Calculated properties

Compound & System & Theory & Remark & out-of-plane component of the cation–anion relative polar displacement for cation layer 1 [Å] & out-of-plane component of the cation–anion relative polar displacement for cation layer 2 [Å] & out-of-plane component of the cation–anion relative polar displacement for cation layer 3 [Å] & out-of-plane component of the cation–anion relative polar displacement for cation layer 4 [Å] & out-of-plane component of the cation–anion relative polar displacement for cation layer 5 [Å] & out-of-plane component of the cation–anion relative polar displacement for cation layer 6 [Å] \\
\hline
Pca2_1 Hf$_{0.5}$Zr$_{0.5}$O$_2$(111) ferroelectric capacitor with Pt(111) electrodes under short-circuit boundary conditions & 6 cation planes thick, ordered alloy, fcc Pt strained to fit the film, abrupt single-domain model, polarization counted from cubic fluorite, with W in place of all the outermost cations and 1 O added for each outermost cation at its top interface, polarized toward the top interface, planes counted from the interface that the polarization points away from & r2SCAN+rVV10 & not checked against measurements; an electrode reconstructed; the film became distorted at an interface & 0.09 & 0.14 & 0.14 & 0.14 & 0.12 & 0.30 \\
a shorted capacitor of wurtzite ZnO (0001) between RuAl(110) electrodes & 8 cation planes thick, CsCl-type RuAl strained to fit the film, abrupt single-domain model, planes counted from the interface that the polarization points away from & r2SCAN+rVV10 & not checked against measurements; the electrode is strained by up to 6.2%; an electrode reconstructed & 0.67 & 0.66 & 0.65 & 0.65 & 0.65 & 0.65 \\